Calculated properties

- monoclinic hafnia in P2_1/c, complex of F at an interstitial site and S on the O site (F_i–S_O), charge 0, spin 1/2, on the O site with 3 Hf at a mean 2.08 Å, about C1 symmetry, nucleus: O with 4 Hf at 2.16 to 2.31 Å, 2.94 Å from the atom with the most spin: r2SCAN on HSE06 geometries (remark: this charge is never the stable one; in a test radical the isotropic part was over 25% off the all-electron value) a_iso(¹⁷O) -11.0 MHz, anisotropic part b of the ¹⁷O hyperfine interaction (A∥ = a_iso + 2b) -3.28 MHz
- alpha-Al2O3 in R-3c, Pt on Al's site, charge +2, spin 1/2, about C1 symmetry, nucleus: O with 4 Al at 1.85 to 2.00 Å, 3.49 Å from the atom with the most spin: DD-PBE0 on HSE06 geometries a_iso(¹⁷O) -3.48 MHz, anisotropic part b of the ¹⁷O hyperfine interaction (A∥ = a_iso + 2b) -4.89 MHz, ¹⁷O nuclear quadrupole coupling e²Qq/h 1.98 MHz, site spin magnetisation (Voronoi-cell integration) 0.025 electrons